First-principles data

| Compound | Symmetry | System | Functional | Remark | Result |
|---|---|---|---|---|---|
| amorphous SiO2 with 4.1 OH per nm² | - | reaction O-H* + RuO4 → O-RuO3(OH)* at a full inhibitor layer of pivalic acid (bound by tBuCOOH + OH* → C5H9O2* + H2O; 2.8 per nm²), 1.45 nm² cell, gas at 10 Pa | transition-state theory on HSE06-D3(BJ)//r2SCAN+rVV10 | not checked against measurements; its electronic state is in doubt; one patch of a glass that a learned potential made; the product can fall back, so it assumes a further step that takes 1 s; the slab has a lower form; with estimated vibrations | log10(r$_{net}$ / s⁻¹) per site at 150 °C, competing reactions neglected -22.6; log10(r$_{net}$ / s⁻¹) per site at 250 °C, competing reactions neglected -20.6; log10(r$_{net}$ / s⁻¹) per site at 350 °C, competing reactions neglected -19.2 |
| amorphous InGaZnO4 | - | Zn atom (bonded to 4 O; 2.82 Å from the defect) at interstitial H (charge +1; as a hydroxyl; nearest metals Ga at 2.4 Å, Zn at 2.4 Å, Zn at 2.5 Å, Zn at 2.8 Å and Ga at 2.9 Å) | HSE06 on r2SCAN geometries | such values missed their lab check; a learned potential made the glass | ⁶⁷Zn NQCC (C_Q) 23.9 MHz |
| rutile TiO$_{2}$ with 2 Ti replaced by Sc and 2 interstitial hydrogen in a supercell of 8 formula units | - | lowest arrangement found, stress-free, space group P1, the ideal rutile cell's axes a ≤ b, single domain at 0 K and fixed strain | r2SCAN+rVV10 with PBEsol's Born charges and ε∞ | this method missed its lab check; undoped rutile TiO2 comes out much too soft | isotropic average of the static dielectric tensor 42.0; static dielectric constant along a 41.5; static dielectric constant along b 41.5; static relative permittivity along the c axis 42.9 |
| In-Ga-Zn oxide (amorphous, 5:1:6 metal atomic ratio) | - | O atom (neighbours Zn at 2.01 Å (which has 5 O), In at 2.12 Å (6 O), In at 2.17 Å (6 O), In at 2.23 Å (5 O); 2.52 Å from the defect) at an O vacancy holding two H (charge 0; as two H on metals; the missing O was bonded to 1 In, 1 Ga and 1 Zn; nearest metals Zn at 1.9 Å, Ga at 1.9 Å, In at 2.3 Å, Zn at 3.4 Å and Zn at 3.5 Å) | HSE06 on r2SCAN geometries | such values missed their lab check; a learned potential made the glass | ¹⁷O C_Q -1.51 MHz; EFG asymmetry parameter η 0.19 |
| am-Ga$_{2}$O$_{3}$ | - | Ga atom (neighbours O at 1.92, 1.96, 1.97, 2.09, 2.14 and 2.17 Å; nearest metal Ga at 3.08 Å; 4.97 Å from the defect) at interstitial H (charge 0; as a hydroxyl; nearest metals Ga at 2.4 Å, Ga at 2.6 Å, Ga at 2.6 Å, Ga at 3.2 Å and Ga at 3.2 Å) | r²SCAN | not checked against measurements; a learned potential made the glass; this method's Ga and In couplings were 30 to 70% too small in two measured radicals; the isotropic part lacks core polarization; this form is never the stable one in HSE06 | isotropic component of the ⁶⁹Ga hyperfine coupling tensor 249 MHz; ⁶⁹Ga principal hyperfine coupling (smallest in magnitude) 244 MHz; principal value of A(⁶⁹Ga) with the second-largest magnitude 245 MHz; ⁶⁹Ga HFC tensor principal value of greatest magnitude 257 MHz |
| diamond (C) | - | point defect O$_{C}$, charge +1, 1 unpaired electron | HSE06 | from a small supercell, whose images affect the defect strongly | smallest eigenvalue of the on-site force-constant matrix of O 23.8 eV/Å²; intermediate principal on-site spring constant k$_{mid}$ of oxygen 30.1 eV/Å²; largest eigenvalue of the on-site force-constant matrix of O 30.1 eV/Å² |
| Nd-substituted wurtzite AlN (8.33% cation-site substitution) | - | stress-free, one quasi-random Al44Nd4N48 cell, single domain | r2SCAN+rVV10 | this method missed its lab check | d$_{33}$ 6.2 pm/V; d$_{31}$ -2.7 pm/V; d$_{15}$ -3.8 pm/V; effective d33,f of a film clamped by its substrate, along c 4.47 pm/V |
| gaseous Ge(SiH3) | - | name: (silyl)germanium | ωB97M-V//ωB97X-D3(BJ) | - | cation relaxation energy (E$_{relaxed}$ − E$_{neutral}$ geometry) -0.12 eV; ΔE$_{relax}$ (anion, neutral geometry → anion geometry) -0.12 eV |
| Ta$_{3}$Ru$_{5}$B$_{2}$ | P4/mbm, No. 127 | r2SCAN structure | LAK + Boltzmann transport with a constant mean free path | the same calculation in r2SCAN missed its lab check; so anisotropic that a polycrystal's value can lie far from the mean | n$_{H}$(295 K) from the magnitude of the mean Hall coefficient 0.256 ×10²² cm⁻³ |
| SiI$_{3}$OCH(CH$_{2}$N(CH$_{3}$)$_{2}$)(CH$_{3}$)(a) fragmentation to SiI$_{2}$OCH(CH$_{2}$N(CH$_{3}$)$_{2}$)(CH$_{3}$)(a) + I(a) on (111)-oriented NiSi$_{2}$ with a terminating layer of Si | - | - | harmonic transition-state theory on RPBE//rev-vdW-DF2 | - | log10 of the reverse rate coefficient in s⁻¹ per surface site at 300 °C, for unit coverages of the reacting species 2.4; log10 of the probability of reaction per surface impingement from the gas at 300 °C -13.8 |
| P at a (11$\bar{2}$1)[1$\bar{1}$00] STGB in hcp Ru | - | substituting for Ru, 2.39 solute atoms per nm² | r2SCAN + Landauer transport | this method missed its lab check on pure metals' clean boundaries; may not be converged | excess specific resistance relative to the clean boundary 0.216 fΩ m²; Sharvin-corrected specific resistance 0.612 fΩ m²; mean electron reflectivity 49.0 %; ballistic Landauer conductance per unit area 0.7998 ×10¹⁵ S/m² |
| single V atom on freestanding 1T-HfS$_{2}$ monolayer with two S vacancies at nearest sites on opposite faces | - | - | rev-vdW-DF2 on r2SCAN+rVV10 geometries | not checked against measurements | out-of-plane migration barrier through the layer from the landing site 1.50 eV |
| β-Si$_{3}$N$_{4}$(0001) (6.0 NH$_{2}$/nm², 6.0 NH/nm²) | - | N atom (in Cl2H2NSi; bonded to 2 H and Si; donating an H bond to N) of the adsorbed product of the step N-SiCl3* + NH3 → N-SiCl2(NH2)* + HCl (earlier: SiCl4 binds at N-H and loses Cl as HCl), coverage 0.67 per nm² | r2SCAN on r2SCAN+rVV10 geometries | the product may have lower forms | Bader atomic charge q(N) in the electronic ground state -1.67 e; QTAIM charge of N in the presence of the core hole, including the hole's charge -1.45 e; Bader electron gain ΔN of the adsorbate in response to core ionization (overestimates the transferred charge) 0.15 |
| M-phase (P21/c) ZrO$_{2}$ (011) film with 8 layers of metal ions and vacuum on both sides | - | with 1 × (O replaced by NH) on each face per 38 Å² cell | r2SCAN+rVV10 | not checked against measurements | average nearest-neighbour bond length in cation plane 1 counted inwards from the surface (mean of upper and lower faces) 2.093 Å; average nearest-neighbour bond length in cation plane 2 counted inwards from the surface (mean of upper and lower faces) 2.137 Å; average nearest-neighbour bond length in cation plane 3 counted inwards from the surface (mean of upper and lower faces) 2.144 Å; average nearest-neighbour bond length in cation plane 4 counted inwards from the surface (mean of upper and lower faces) 2.147 Å |
| Sr(C5Me5)2 adsorbed on bare Cu(111) | - | coverage 0.67 per nm², intact | r2SCAN+rVV10 | - | shortest adsorbate–surface C–Cu distance 2.54 Å; largest Δr(Sr–C) upon adsorption -0.070 Å; largest Δr(C–H) upon adsorption 0.023 Å; largest change in C-C bond length on adsorption 0.017 Å |
| normal Al-O bond near the interface of amorphous Al$_{2}$O$_{3}$ on bixbyite In$_{2}$O$_{3}$(001) | - | 2.0 Å into the amorphous Al2O3 from interface 2, total charge 0, reaction: Al-O + H2 → Al-H + H-O | r²SCAN | one path at one site in one model; may include a change elsewhere in the stack; an end point may not be fully relaxed; the path dips below its start; not checked against measurements | forward reaction barrier 0.30 eV; reaction energy -0.27 eV |